Calculated properties

GW (G₀W₀@PBE) gives rock salt RbBr (under 3 GPa pressure) a theoretical Eg^dir of 7.102 eV. In the lab, RbBr (rocksalt, Fm-3m) at ambient pressure shows a band gap of 7.4 eV. GW (G₀W₀@PBEsol) predicts that LiF (lithium fluoride) (Fm-3m) has a theoretical Eg^dir of 13.56 eV. In experiments on it, the band gap is 13.7 eV (single crystal, direct). GW (G₀W₀@PBE) predicts that GeSi3 (P3m1) (+0.8% biaxial strain in the (0001) plane) has a theoretical Eg^dir of 1.141 eV. HSE06 hybrid DFT predicts that ordered Sn0.25Si0.75 (P-4m2) ((001) biaxial strain, ε = +1.5%) has a theoretical Eg^dir of 1.052 eV.